When Ga$_{5}$N$_{2}$PAs$_{2}$ in R3m, rhombohedral is calculated with r²SCAN, the enthalpy of formation is -0.2 eV atom⁻¹. When SnPb$_{4}$Se$_{2}$Te$_{3}$ in R$\bar{3}$m, rhombohedral (+1.5% (0001) biaxial strain) is calculated with HSE, the calculated lowest direct band-gap energy E$_{dir}$ is 0.803 eV, the E$_{strained}$ − E$_{unstrained}$ is 2.965 meV atom⁻¹ and the half-trace of the in-plane stress tensor (compression negative) is 1.000 GPa. We ran r2SCAN+rVV10 on tungsten diselenide (WSe$_{2}$) in P$\bar{6}$m2, hexagonal (-1.5% (0001) biaxial strain) and found that its E$_{strained}$ − E$_{unstrained}$ is 7.325 meV atom⁻¹ and its half-trace of the in-plane stress tensor (compression negative) is -3.719 GPa. We ran HSE on AgRuF$_{6}$ in P$\bar{3}$1c, trigonal (under 10 GPa pressure) and found that its mean atomic volume is 12 Å³/atom. When GaRu$_{2}$U$_{2}$ in P4/mbm, tetragonal is calculated with DFT-LDA, the mean atomic volume is 18 Å³/atom. When Sn$_{3}$CoNi$_{3}$ in Cm, monoclinic is calculated with r²SCAN (remark: doubtful: it includes the strain energy of another functional's geometry), the enthalpy of formation is 0.0 eV atom⁻¹. We ran PBEsol+D3(BJ) on silicon monosulfide (SiS) in Cmc2$_{1}$, orthorhombic (+2.25% [100] uniaxial strain) and found that its DOS near E$_{F}$ (about ±0.2 eV) is 0.039 states/eV per atom. We ran HSE on GaMn$_{4}$Sr$_{2}$Si$_{3}$ in Amm2, orthorhombic and found that its DOS near E$_{F}$ (about ±0.2 eV) is 0.292 states/eV per atom, its DOS spin polarization near E$_{F}$ is 21.31 % and its largest local spin magnetic moment μ$_{spin}$ is 3.759 μB.